a mean-field microkinetic model on rev-vdW-DF2 (worse than guessing on published processes) gives thermal ALD of Ir on Ir(111) using sequential pulses of (MeCp)Ir(CHD), O₂ and CH₃OH (doses: 10 Pa for 2 s then 100 Pa for 10 s then 100 Pa for 10 s, with 5 s purges, chd: 1,3-cyclohexadiene) (remark: this model missed its lab check; the model has no sink for the precursor's carbon, so any that stays limits growth; self-limited growth) a net Ir GPC at 300 °C of 1.2 atoms/nm².

a mean-field microkinetic model on optB88-vdW//rev-vdW-DF2 (worse than guessing on published processes) gives thermal ALD of IrSi on Si-terminated IrSi(011) (b < a < c setting) using IrCl₃ followed by Si₃H₈ (doses: 10 Pa for 2 s then 100 Pa for 10 s, with 5 s purges) (remark: this model missed its lab check; growth from the precursor alone may be false; some by-products' volatility is assumed; saturation is unsure, as dense layers rebuild the surface; self-limited growth, off the film's composition) a net Ir GPC at 100 °C of 3.6 atoms/nm² and a net Si GPC at 100 °C of 0.045 atoms/nm².